At the r2SCAN+rVV10 level, a vacuum-separated Hf<sub>0.5</sub>Zr<sub>0.5</sub>O<sub>2</sub> (100) slab containing 8 cation planes and constructed from the tetragonal structure (space group P42/nmc) (orientation referred to a 3.6 × 3.6 × 5.2 Å cell, alternate Hf and Zr planes, 1 replacements of 3 O by 2 N on each surface per 37 Å² cell) (remark: not checked against measurements; it may have no barrier to the lower form; only metastable) shows an interplanar spacing of cation planes 7 and 8, indexed from the surface with the higher vacuum energy level of 1.389 Å.